Simulation summary

Within rVV10, MgAg2SnS4 [P-42m] is found to have a Voigt–Reuss–Hill shear modulus of 13.78 GPa, a modulus of elasticity (Hill average) of 38.10 GPa, a C11 of 63.23 GPa, a C12 of 49.26 GPa and a C13 of 48.42 GPa.

Within PBEsol, NaBTiO4 [I-4] is found to have a Voigt–Reuss–Hill shear modulus of 33.56 GPa, a modulus of elasticity (Hill average) of 84.92 GPa, a C11 of 112.5 GPa, a C12 of 27.00 GPa and a C13 of 38.96 GPa.

Within PET-MAD-S 1.6+D3(BJ) (machine-learned potential), Se2F [C2/m] is found to have a Voigt–Reuss–Hill shear modulus of 10.86 GPa, a modulus of elasticity (Hill average) of 29.00 GPa and a Poisson's ratio νH in the Hill approximation of 0.335.

Within EAM (force field), MoAg [P21/m] (remark: doubtful) is found to have a Voigt–Reuss–Hill shear modulus of 37.01 GPa, a modulus of elasticity (Hill average) of 101.0 GPa, a Poisson's ratio νH in the Hill approximation of 0.365, a polycrystalline longitudinal sound velocity of 4.239 km/s, a polycrystalline transverse sound velocity of 1.954 km/s and a Debye temperature from elastic constants of 252.7 K.

Within r2SCAN, alpha-calcium dihydride is found to have a Voigt–Reuss–Hill shear modulus of 35.33 GPa, a modulus of elasticity (Hill average) of 85.50 GPa, a Poisson's ratio νH in the Hill approximation of 0.210, a polycrystalline longitudinal sound velocity of 6.992 km/s and a polycrystalline transverse sound velocity of 4.237 km/s.

LaIrGe2Si [I4mm] was studied in MACE-MPA-0 (machine-learned potential), where its Voigt–Reuss–Hill shear modulus equals 53.36 GPa, its modulus of elasticity (Hill average) equals 138.5 GPa, its C11 equals 183.2 GPa, its C12 equals 68.41 GPa, its C13 equals 82.31 GPa and its C33 equals 196.0 GPa.

Within PET-OMAD-S (machine-learned potential), HgCd3S2Se2 [R3m] is found to have a Voigt–Reuss–Hill shear modulus of 15.03 GPa, a modulus of elasticity (Hill average) of 41.34 GPa, a C11 of 80.02 GPa, a C12 of 44.59 GPa, a C13 of 39.77 GPa and a C33 of 86.46 GPa.

Ba2TeCl2 [P-3m1] was studied in WC, where its Voigt–Reuss–Hill shear modulus equals 14.29 GPa, its modulus of elasticity (Hill average) equals 37.40 GPa, its C11 equals 49.48 GPa, its C12 equals 24.70 GPa and its C13 equals 25.13 GPa.